{"compound": "orthorhombic Cu3SrS2O2", "space_group": "Amm2", "method": "GGA-PBEsol", "remark": "doubtful: the cell and its end members may not have kept one structure", "mixing enthalpy with respect to Cmmm SrCu3O4 and Cmmm SrCu3S4 [meV per atom]": 109.9}